Simulation summary

* Si(OEt)4 adsorbed on θ-TaN(0001), with a full layer of NH in the places of the next N, undissociated, 1.12 molecules/nm²: rev-vdW-DF2 (remark: not checked against measurements; an idealized termination) adsorbate binding energy Eb (more negative = stronger binding) -0.81 eV
* aniline adsorbed on bare tetragonal SrTiO3(001), SrO-ended, coverage 0.83 per nm², intact: RPBE-D3//r²SCAN+rVV10 (remark: the real surface's reconstruction is left out) adsorbate binding energy Eb (more negative = stronger binding) -0.89 eV
* AlEt3 adsorbed on hydroxylated bixbyite Y2O3(111), with 3.1 bridging OH per nm², undissociated, 0.52 molecules/nm²: HSE06-D3//r²SCAN+rVV10 (remark: not checked against measurements; counts from the monomer, though the vapour can be largely dimers) adsorbate binding energy Eb (more negative = stronger binding) -3.12 eV
* CoCp2 adsorbed on Co/Si-terminated CoSi(100) precovered with 3.8 I per nm², 1.56 nm² cell: r²SCAN+rVV10//rev-vdW-DF2 (remark: the same calculation in rev-vdW-DF2 missed its lab check on clean surfaces; the search may have missed a lower arrangement of the layer; the slab's lower magnetic state isn't used) adsorption energy ΔE_ads (exothermic negative) -2.27 eV
* HfCp(NMe2)3 adsorbed on bare monoclinic HfO2(001), undissociated, 0.95 molecules/nm²: HSE06-D3//r²SCAN+rVV10 (remark: not checked against measurements; partly dissociated, with a bond stretched by over 18%; the surface is metastable, as it has a lower form; a bond of the surface opens) adsorbate binding energy Eb (more negative = stronger binding) -4.32 eV
* Si2Cl6* on Si-terminated Mo3Si(110) precovered by N(CH3)2* at 3.0 nm⁻², surface cell area 1.35 nm²: r²SCAN+rVV10//rev-vdW-DF2 (remark: the same calculation in rev-vdW-DF2 missed its lab check on clean surfaces) adsorption energy ΔE_ads (exothermic negative) -0.49 eV
* Hf(NMe2)4 adsorbed on β-Si3N4(10-10) with 4.5 NH2 and 4.5 NH per nm², undissociated, 0.76 molecules/nm²: rev-vdW-DF2//r²SCAN+rVV10 (remark: not checked against measurements) adsorbate binding energy Eb (more negative = stronger binding) -0.92 eV
* Si2H6 adsorbed on Si-terminated NiSi2(111) precovered with 15.6 Si per nm², 1.15 nm² cell: RPBE//rev-vdW-DF2 (remark: the same calculation in rev-vdW-DF2 missed its lab check on clean surfaces) adsorption energy ΔE_ads (exothermic negative) 0.27 eV, change in adsorbate binding energy from the clean surface (positive = weakened, negative = strengthened) 0.07 eV
* (CH3)3CNH2 on Ru(0001) with 2.9 preadsorbed PF3 per nm², surface cell area 1.02 nm²: rev-vdW-DF2 (remark: this method missed its lab check on clean surfaces) adsorption energy ΔE_ads (exothermic negative) -1.68 eV, change in adsorbate binding energy from the clean surface (positive = weakened, negative = strengthened) -0.24 eV
* H2O2 adsorbed on the Ir(111) surface precovered with 7.8 × 10^14 Cl atoms/cm², surface cell area 1.03 nm²: RPBE//rev-vdW-DF2 (remark: the same calculation in rev-vdW-DF2 missed its lab check on clean surfaces; the layer rearranges into a higher form than its reference, and a lower one may exist; the search may have missed a lower arrangement of the layer) adsorption energy ΔE_ads (exothermic negative) 0.26 eV, change in adsorbate binding energy from the clean surface (positive = weakened, negative = strengthened) 0.33 eV
* SiH2I2 adsorbed on Ni-terminated δ-Ni2Si(100) (axes b < a < c) precovered with 22.9 Ni per nm², 1.05 nm² cell: RPBE//rev-vdW-DF2 (remark: the same calculation in rev-vdW-DF2 missed its lab check on clean surfaces; it may split as it lands) adsorption energy ΔE_ads (exothermic negative) -0.28 eV
* NbI5 adsorbed on the Si-terminated NbSi2(10-12) surface pre-covered by 5.2 I nm⁻², surface cell area 1.53 nm²: r²SCAN+rVV10//rev-vdW-DF2 (remark: the same calculation in rev-vdW-DF2 missed its lab check on clean surfaces; it may split as it lands) adsorption energy ΔE_ads (exothermic negative) -1.24 eV
* SiH2(NHtBu)2 adsorbed on fluorinated bixbyite In2O3(111), with 3.4 bridging F per nm², undissociated, 0.56 molecules/nm²: HSE06-D3//r²SCAN+rVV10 (remark: not checked against measurements; at best metastable, as a reacted form is lower in r2SCAN+rVV10) adsorbate binding energy Eb (more negative = stronger binding) -2.23 eV
* AsH3 adsorbed at a hydroxylated wurtzite ZnO(0001) surface bearing 5.6 OH in bridging sites per nm², undissociated, 0.92 molecules/nm²: rev-vdW-DF2//r²SCAN+rVV10 (remark: not checked against measurements; the slab has an unscreened polarization field) adsorbate binding energy Eb (more negative = stronger binding) -0.29 eV
* Ta(NtBu)(NEt2)3 adsorbed on a free monolayer of h-BN, undissociated, 0.74 molecules/nm²: HSE06-D3//r²SCAN+rVV10 (remark: not checked against measurements) adsorbate binding energy Eb (more negative = stronger binding) -1.06 eV
* H2 on Mo(110) with 12.5 preadsorbed NH per nm², surface cell area 1.12 nm²: optB88-vdW//rev-vdW-DF2 (remark: the same calculation in rev-vdW-DF2 missed its lab check on clean surfaces) adsorption energy ΔE_ads (exothermic negative) -0.12 eV
* Ni(acac)2 adsorbed on Al/Ni-terminated NiAl(110) precovered with 1.8 CH3CH(CH2)CH3 per nm², 1.64 nm² cell, acac: acetylacetonate: optB88-vdW//rev-vdW-DF2 (remark: the same calculation in rev-vdW-DF2 missed its lab check on clean surfaces) adsorption energy ΔE_ads (exothermic negative) -2.39 eV, change in adsorbate binding energy from the clean surface (positive = weakened, negative = strengthened) -0.36 eV
* RhH(PF3)4 adsorbed on Rh(111) precovered with 5.7 CO per nm², 1.57 nm² cell: rev-vdW-DF2 (remark: this method missed its lab check on clean surfaces) adsorption energy ΔE_ads (exothermic negative) -1.10 eV
* AlH(CH3)2* on Al-terminated Al3Ta(110) precovered by N(CH3)2* at 3.6 nm⁻², surface cell area 1.4 nm²: r²SCAN+rVV10//rev-vdW-DF2 (remark: the same calculation in rev-vdW-DF2 missed its lab check on clean surfaces) adsorption energy ΔE_ads (exothermic negative) -1.34 eV, change in adsorbate binding energy from the clean surface (positive = weakened, negative = strengthened) 0.62 eV
* adsorbed PF3 on the mixed Ru/Si-terminated (110) surface of CsCl-type RuSi with a precoverage of 14.4 Si atoms per nm², surface cell area 0.97 nm²: rev-vdW-DF2 (remark: this method missed its lab check on clean surfaces; an adsorbed state may be short-lived) adsorption energy ΔE_ads (exothermic negative) -0.24 eV
* HBr adsorbed on GaN(10-10) with one NH2 on each top Ga and one H on each top N, undissociated, 1.01 molecules/nm²: rev-vdW-DF2//r²SCAN+rVV10 (remark: not checked against measurements; at best metastable, as a reacted form is lower in r2SCAN+rVV10) adsorbate binding energy Eb (more negative = stronger binding) -0.23 eV
* Sn(NMe2)4 adsorbed on fluorinated rutile SnO2(110), with 4.7 terminal F and 4.7 bridging F per nm², undissociated, 0.78 molecules/nm²: r²SCAN+rVV10 (remark: not checked against measurements; the gap nearly closes, so it's sensitive to the cell and method; depends on the slab's thickness; at best metastable, as a reacted form is lower in r2SCAN+rVV10) adsorbate binding energy Eb (more negative = stronger binding) -1.97 eV
* SiCl4 adsorbate on tetragonal MoSi2(112) (Si termination) precovered with PF3 at 4.0 nm⁻², surface cell area 1.24 nm²: r²SCAN+rVV10//rev-vdW-DF2 (remark: the same calculation in rev-vdW-DF2 missed its lab check on clean surfaces; the surface itself rearranges; the layer rearranges into a lower form than its reference; an adsorbed state may be short-lived; the layer has a lower arrangement that the search missed; the search may have missed a lower arrangement of the layer) adsorption energy ΔE_ads (exothermic negative) -0.36 eV, change in adsorbate binding energy from the clean surface (positive = weakened, negative = strengthened) 0.06 eV
* SiH3CH3 adsorbed on Si-terminated PtSi(011) (axes b < a < c) precovered with 15.8 Si per nm², 1.58 nm² cell: rev-vdW-DF2 (remark: this method missed its lab check on clean surfaces; the search may have missed a lower arrangement of the layer) adsorption energy ΔE_ads (exothermic negative) -0.34 eV, change in adsorbate binding energy from the clean surface (positive = weakened, negative = strengthened) -0.04 eV
* HNEt2 adsorbed on Si(111), with one H on each top Si atom, undissociated, 0.87 molecules/nm²: r²SCAN+rVV10 (remark: not checked against measurements) adsorbate binding energy Eb (more negative = stronger binding) -0.32 eV
* Si2Cl6 adsorbed on Si-terminated IrSi(011) (axes b < a < c) precovered with 7.6 Si per nm², 1.57 nm² cell: r²SCAN+rVV10//rev-vdW-DF2 (remark: the same calculation in rev-vdW-DF2 missed its lab check on clean surfaces) adsorption energy ΔE_ads (exothermic negative) -0.61 eV, change in adsorbate binding energy from the clean surface (positive = weakened, negative = strengthened) 0.05 eV
* adsorbed CO2 on the Al/Cu-terminated (001) facet of the η2 phase of CuAl (lattice parameters a > c > b): RPBE//rev-vdW-DF2 (remark: the same calculation in rev-vdW-DF2 missed its lab check) adsorption energy ΔE_ads (exothermic negative) -0.77 eV, formation energy w.r.t. H2O(g) + CH4(g) + H2(g) 1.25 eV
* acetic acid adsorbed on bare monoclinic ZrO2(001), undissociated, 0.93 molecules/nm²: HSE06-D3//r²SCAN+rVV10 (remark: the surface is metastable, as it has a lower form; a bond of the surface opens) adsorbate binding energy Eb (more negative = stronger binding) -2.84 eV
* ZrCl4 on the bare IrO2(110) surface, undissociated, 0.83 molecules/nm²: r²SCAN+rVV10 (remark: this method missed its lab check; partly dissociated, with a bond stretched by over 18%; the thin slab distorts; at best metastable, as a reacted form is lower in r2SCAN+rVV10) adsorbate binding energy Eb (more negative = stronger binding) -4.63 eV
* HiPr-amd adsorbed on Al-terminated Ni2Al3(10-11), HiPr-amd: N,N'-diisopropylacetamidine: RPBE//rev-vdW-DF2 (remark: the same calculation in rev-vdW-DF2 missed its lab check) adsorption energy ΔE_ads (exothermic negative) -0.45 eV, formation energy w.r.t. CH4(g) + NH3(g) + H2(g) 7.80 eV
* Hf(NEtMe)4 adsorbed on bare MgO(100), undissociated, 0.71 molecules/nm²: RPBE-D3//r²SCAN+rVV10 (remark: not checked against measurements) adsorbate binding energy Eb (more negative = stronger binding) -2.05 eV
* W(NtBu)2(NMe2)2 adsorbed on a free monolayer of WS2, coverage 0.72 per nm², intact: RPBE-D3//r²SCAN+rVV10 (remark: not checked against measurements) adsorbate binding energy Eb (more negative = stronger binding) -0.99 eV